Calculated properties

Formula  Symmetry  Case  Functional  Scalar surface stress ½ Tr f (positive if tensile) [N/m]
O1 Ti3  P312, #149  (0001) face, half a plane of O termination above 3 Ti  DFT (r2SCAN)  0.6
ThCr2Si2-type ScCo₂Si₂  -  (1 0 1) face, half a plane of Sc termination above Co  DFT (r2SCAN)  0.2
Sn2H3CPO3Cl2  P-1  (010) surface, ending in H over H, HC and SnPOCl  r2SCAN+rVV10  0.1
ScCo3C  Pm-3m  (111) surface, ending in half a plane of C over ScCo3  DFT (r2SCAN)  1.6
Cr1 S3 Th1  Pnma, #62  (0 1 0) face, half a plane of Cr termination above S  DFT (r2SCAN)  -0.7
Ho2 In1 Ni2  Cmmm, #65  (1 1 0) face, Ho termination above Ni  DFT (r2SCAN)  1.5
Be1 Hg1 S2  I4̄2d, #122  (1 1 0) face, S termination above HgBe  DFT (r2SCAN)  0.4
Ca2 Cu1 Ge2  C2/m, #12  (2 0 1̄) face, Ca termination above CaGe  DFT (r2SCAN)  0.8